crystal  symmetry  method  g(E_F) [per eV per atom]
AmFrSe3Zn  Cmcm  r²SCAN+rVV10  0.38